Simulation summary

TiCp(NMe2)3 adsorbed on α-cristobalite SiO2(101) with 4.9 single silanols per nm² (coverage 0.61 × 10¹⁴ cm⁻², molecular state) was studied in r²SCAN+rVV10, where its surface deformation energy equals 0.28 eV, its deformation energy of the adsorbate equals 0.09 eV, its interaction energy (E_int) of the distorted fragments, adsorbate and surface equals -1.43 eV and its nonlocal dispersion contribution to the adsorption energy equals -0.57 eV.